DFT results

AgGa2Ge (space group P4/mmm) by r2SCAN (remark: doubtful: it relaxed to a cell whose proportions differ from the given one's by over 8%) → elastic stiffness constant C13 68.84 GPa, elastic stiffness constant C33 87.94 GPa, elastic stiffness constant C44 1.96 GPa, directionally averaged bare plasma frequency 9.358 eV, ħω_p,ab 9.154 eV, c-axis Drude plasma frequency 9.752 eV